LDA predicts that orthorhombic ScYAlN3 in Imm2, No. 44 has a ΔE_f of -1.86 eV per atom. PBEsol gives a sheet of MgGeSe2 a ΔE_f of -0.42 eV per atom. rSCAN gives monoclinic AuCuPb4Sn4 in C2, No. 5 (remark: doubtful: it includes the strain energy of another functional's geometry) a ΔE_f of 0.05 eV per atom. PBE predicts that rhombohedral Zr4GeO10 in R-3m, No. 166 (remark: doubtful: it includes the strain energy of another functional's geometry) has a ΔE_f of -2.84 eV per atom.